Computed values

We ran DFT-r2SCAN on Y2RuIn [P4/mmm] and found that its unscreened Drude plasma energy is 4.39 eV, its smallest principal Drude plasma energy ħω_p is 3.98 eV, its lowest bulk plasmon energy is 12.26 eV, its solar absorptivity of the opaque material is 45 %, its light transmittance τv of a 10 nm layer is 26 % and its width of the photon-energy range with hyperbolic dispersion is 0.00 eV. When MoRhPt3 [Cm] is calculated with DFT-r2SCAN, the unscreened Drude plasma energy is 3.06 eV, the smallest principal Drude plasma energy ħω_p is 2.68 eV, the negative of the ratio of the real to the imaginary part of the permittivity at 633 nm is 0.12, the solar absorptivity of the opaque material is 30 %, the light transmittance τv of a 10 nm layer is 8 % and the width of the photon-energy range with hyperbolic dispersion is 0.00 eV. We ran DFT-r2SCAN on TiNi3Pt4 [I4/mmm] and found that its unscreened Drude plasma energy is 3.70 eV, its smallest principal Drude plasma energy ħω_p is 3.07 eV, its lowest bulk plasmon energy is 22.71 eV, its negative of the ratio of the real to the imaginary part of the permittivity at 633 nm is 0.11, its solar absorptivity of the opaque material is 33 % and its light transmittance τv of a 10 nm layer is 13 %. When LaMg4Cu2 [P42/mnm] is calculated with DFT-r2SCAN, the unscreened Drude plasma energy is 3.69 eV, the smallest principal Drude plasma energy ħω_p is 3.25 eV, the lowest bulk plasmon energy is 11.32 eV, the negative of the ratio of the real to the imaginary part of the permittivity at 633 nm is 0.66, the solar absorptivity of the opaque material is 29 % and the light transmittance τv of a 10 nm layer is 24 %. We ran r2SCAN+U on CsNi2F6 [Fd-3m] and found that its unscreened Drude plasma energy is 1.70 eV, its lowest bulk plasmon energy is 1.51 eV, its optical transparency window width ΔE above the plasmon is 6.70 eV, its solar absorptivity of the opaque material is 71 %, its light transmittance τv of a 10 nm layer is 95 % and its average imaginary part of the interband relative permittivity (800–2500 nm) is 2.6. We ran DFT-r2SCAN on Ba2AuIn2 [Amm2] and found that its unscreened Drude plasma energy is 3.61 eV, its smallest principal Drude plasma energy ħω_p is 2.20 eV, its lowest bulk plasmon energy is 9.50 eV, its negative of the ratio of the real to the imaginary part of the permittivity at 633 nm is 0.22, its solar absorptivity of the opaque material is 42 % and its light transmittance τv of a 10 nm layer is 39 %. We ran r2SCAN+rVV10 on Sr2PdPtBi4 [Amm2] and found that its unscreened Drude plasma energy is 3.85 eV, its smallest principal Drude plasma energy ħω_p is 2.35 eV, its lowest bulk plasmon energy is 10.51 eV, its negative of the ratio of the real to the imaginary part of the permittivity at 633 nm is 0.15, its solar absorptivity of the opaque material is 44 % and its light transmittance τv of a 10 nm layer is 38 %. We ran DFT-r2SCAN on Ce2Ni21B6 [Fm-3m] and found that its unscreened Drude plasma energy is 2.58 eV, its lowest bulk plasmon energy is 11.32 eV, its negative of the ratio of the real to the imaginary part of the permittivity at 633 nm is 0.17, its solar absorptivity of the opaque material is 40 %, its light transmittance τv of a 10 nm layer is 22 % and its average imaginary part of the interband relative permittivity (800–2500 nm) is 48.